monoclinic W₂HfTiSi₂Ge₆ (C2, No. 5) by HSE06 → density of states within about 0.4 eV of the Fermi level 0.244 states/eV per atom
orthorhombic BaCd₂ (Imma, No. 74), Sr atom occupying a Ba lattice site (SrBa), 1-in-8 replacement by r2SCAN+SOC → density of states within about 0.4 eV of the Fermi level 0.730 states/eV per atom
trigonal Zr₃Ta₃Al₂C₄ (P3m1, No. 156), neutral Zr-site vacancy (VZr) (site 3 of 3), supercell of 36 atoms by r²SCAN → density of states within about 0.4 eV of the Fermi level 0.301 states/eV per atom
rhombohedral CrNbCN (R3m, No. 160) by rev-vdW-DF2 → density of states within about 0.4 eV of the Fermi level 0.452 states/eV per atom, spin polarisation near the Fermi level 16.03 %, largest spin moment on one atom 2.106 μB
hexagonal Sc₃Sb₂Te (P6₃/mmc, No. 194), neutral Te-site vacancy (VTe), supercell of 48 atoms by r2SCAN+SOC → density of states within about 0.4 eV of the Fermi level 0.437 states/eV per atom
Y2RuAgC (P4/mmm), N substituting for C, 1 in 6 by r²SCAN → density of states within about 0.4 eV of the Fermi level 0.409 states/eV per atom
orthorhombic ordered Nb₀.₇₅Ta₀.₂₅ (Fmmm, No. 69) by r²SCAN → density of states within about 0.4 eV of the Fermi level 1.365 states/eV per atom
L12 NbIr₃ by BEEF-vdW → density of states within about 0.4 eV of the Fermi level 0.455 states/eV per atom
cubic Ba₂WAlO₆ (Fm3̄m, No. 225), Zn atom occupying an Al lattice site (ZnAl), 1-in-4 replacement by PBEsol → density of states within about 0.4 eV of the Fermi level 0.397 states/eV per atom
Th3P4-type La₃Se₄, I atom occupying a Se lattice site (ISe), 1-in-16 replacement by r2SCAN+SOC → density of states within about 0.4 eV of the Fermi level 0.711 states/eV per atom
rhombohedral Pd₃Ni₅ (R3̄m, No. 166), Mn atom occupying a Ni lattice site (MnNi) (next to 12 Ni), 20% Mn-doped by PBEsol → density of states within about 0.4 eV of the Fermi level 1.461 states/eV per atom, spin polarisation near the Fermi level -34.95 %, net spin moment of the cell 6.492 μB, largest spin moment on one atom 2.894 μB
trigonal TiSnTaSe₆ (P3m1, No. 156) by HSEsol → density of states within about 0.4 eV of the Fermi level 0.230 states/eV per atom
TiAl3-type VPt₃, Sn atom occupying a vanadium lattice site (Sn_V), 1-in-9 replacement by r²SCAN → density of states within about 0.4 eV of the Fermi level 0.845 states/eV per atom, spin polarisation near the Fermi level 33.90 %, largest spin moment on one atom 1.418 μB
monoclinic TiNi₃Si₈ (C2/m, No. 12), As atom occupying a Si lattice site (AsSi) (site 2 of 4), 1-in-24 replacement by PBEsol → density of states within about 0.4 eV of the Fermi level 0.394 states/eV per atom
trigonal Pt₂In₃ (P3̄m1, No. 164), Hg atom occupying an In lattice site (HgIn) (11-fold site), 1-in-18 replacement by PBEsol → density of states within about 0.4 eV of the Fermi level 0.252 states/eV per atom
orthorhombic MnFeGa₁₂ (Amm2, No. 38), Zn atom occupying a Ga lattice site (ZnGa) (next to 1 Fe and 10 Ga), 1-in-24 replacement by r²SCAN (remark: doubtful: the cells may differ in a second way, such as a distortion that only some of them made, so their differences needn't come from the stated change) → density of states within about 0.4 eV of the Fermi level 0.298 states/eV per atom